Q: What does r2SCAN give for monoclinic La2FeCoCGe2 (Cm, #8)?
A: The mean density of states in a window of roughly ±0.2 eV centred on E_F is 0.563 states/eV per atom.

Task: estimate the HSE06+D3 result for monoclinic Bi3SbS2Te4 (Pm, #6).
Answer: atomic volume 31.4 Å³ per atom

Task: estimate the DD-r²SCANH result for neutral H in an interstitial position in monoclinic BaTiO3 (C2/m, #12) (30-atom supercell).
Answer: calculated width of the largest electronic gap close to E_F 3.643 eV, calculated ε(lowest unoccupied) − ε(highest occupied) 2.890 eV, total spin moment per cell 1 μ_B and largest local magnetic moment (spin contribution) 0.651 μ_B
When undoped BaTiO3 (tetragonal, P4mm) is measured, the band gap is 3.2 eV (approximate).

Task: estimate the r²SCAN+SOC result for tetragonal SrAuF4 (I4/mcm, #140).
Answer: mean density of states in a window of roughly ±0.4 eV centred on E_F 0.448 states/eV per atom